{"formula": "intermediate in the gas-phase ligand-exchange reaction Co(CH₂CHCH₂)(CO)₃ + Al(CH₃)₃ → Co(CH₃)(CO)₃ + Al(CH₂CHCH₂)(CH₃)₂", "case": "2S+1 = 1, both reactant-side and product-side bonds present", "xc": "ωB97X-D3(BJ)", "length of the Co–C bond that is cleaved in the reaction [Å]": 2.02, "MBO of the Co–C bond that breaks in the reaction": 0.94, "length of the Al–C bond that is cleaved in the reaction [Å]": 2.00, "MBO of the Al–C bond that breaks in the reaction": 0.89, "Co-C bond distance (bond that forms during the reaction) [Å]": 2.39, "Mayer bond index of the Co-C bond that the reaction creates": 0.24}